Calculated properties

[DFT (PBEsol)] polar orthorhombic (Pca21) Hf0.5Zr0.5O2 with Ca on 6.25% of the cation sites and compensating vacancies on 3.12% of the O sites, (111) film at -2% biaxial strain, one quasi-random Hf15Zr15Ca2O62 cell, uniform polarization reversal with oxygen crossing the cation planes, through Pbcm (remark: the same calculation in r2SCAN+rVV10 missed its lab check; real films switch at far lower fields): forward intrinsic coercive field (maximum-slope estimate from the switching path) = 16.3 MV/cm, backward intrinsic coercive field (maximum-slope estimate from the switching path) = 18.3 MV/cm
[DFT-LDA] Mg/Mo co-substituted wurtzite GaN with cation-site fractions of 12.5% Mg and 4.17% Mo, stress-free, one quasi-random Ga40Mg6Mo2N48 cell, uniform polarization reversal through the layered hexagonal structure (remark: the same calculation in r2SCAN+rVV10 missed its lab check; real films switch at far lower fields): forward intrinsic coercive field (maximum-slope estimate from the switching path) = 29.4 MV/cm, backward intrinsic coercive field (maximum-slope estimate from the switching path) = 29.9 MV/cm
[DFT-LDA] ZrO2 (polar orthorhombic, No. 29) doped with La on 3.12% of cation sites and H on 1.56% of anion sites, stress-free, one quasi-random Zr31LaO63H cell, uniform polarization reversal with oxygen crossing the cation planes, through Pbcm (remark: the same calculation in r2SCAN+rVV10 missed its lab check; real films switch at far lower fields): forward intrinsic coercive field (maximum-slope estimate from the switching path) = 14.2 MV/cm, backward intrinsic coercive field (maximum-slope estimate from the switching path) = 14.3 MV/cm
[DFT-LDA] wurtzite AlN with Mg on 8.33% of the cation sites and Hf on 8.33% of the cation sites, (0001) film at -1% biaxial strain, one quasi-random Al40Mg4Hf4N48 cell, uniform polarization reversal through the layered hexagonal structure (remark: the same calculation in r2SCAN+rVV10 missed its lab check; real films switch at far lower fields): forward intrinsic coercive field (maximum-slope estimate from the switching path) = 32.5 MV/cm, backward intrinsic coercive field (maximum-slope estimate from the switching path) = 31.4 MV/cm
[r2SCAN meta-GGA] La,V-codoped polar orthorhombic HfO2 (Pca2₁) with 3.12% La and 3.12% V on the cation sites, stress-free, one quasi-random Hf30LaVO64 cell, uniform polarization reversal through the tetragonal structure (remark: the same calculation in r2SCAN+rVV10 missed its lab check; the tetragonal structure is distorted; real films switch at far lower fields): forward intrinsic coercive field (maximum-slope estimate from the switching path) = 17.7 MV/cm, backward intrinsic coercive field (maximum-slope estimate from the switching path) = 13.3 MV/cm
[r2SCAN meta-GGA] Y,P-codoped polar orthorhombic HfO2 (Pca2₁) with 3.12% Y and 3.12% P on the cation sites, stress-free, one quasi-random Hf30YPO64 cell, uniform polarization reversal with oxygen crossing the cation planes, through Pbcm (remark: the same calculation in r2SCAN+rVV10 missed its lab check; real films switch at far lower fields): forward intrinsic coercive field (maximum-slope estimate from the switching path) = 35.6 MV/cm, backward intrinsic coercive field (maximum-slope estimate from the switching path) = 39.5 MV/cm
[r2SCAN+rVV10] wurtzite ZnO containing 8.33 at.% calcium relative to total cations, (0001) film at +3% biaxial strain, one quasi-random Zn44Ca4O48 cell, uniform polarization reversal through the layered hexagonal structure (remark: this method missed its lab check; real films switch at far lower fields): forward intrinsic coercive field (maximum-slope estimate from the switching path) = 13.5 MV/cm, backward intrinsic coercive field (maximum-slope estimate from the switching path) = 13.4 MV/cm
[DFT (PBEsol)] La,Ta-codoped polar orthorhombic Hf0.5Zr0.5O2 (Pca2₁) with 6.25% La and 6.25% Ta on the cation sites, (001) film at +2% biaxial strain, one quasi-random Hf14Zr14La2Ta2O64 cell, uniform polarization reversal with oxygen crossing the cation planes, through Pbcm (remark: the same calculation in r2SCAN+rVV10 missed its lab check; real films switch at far lower fields): forward intrinsic coercive field (maximum-slope estimate from the switching path) = 15.6 MV/cm, backward intrinsic coercive field (maximum-slope estimate from the switching path) = 15.5 MV/cm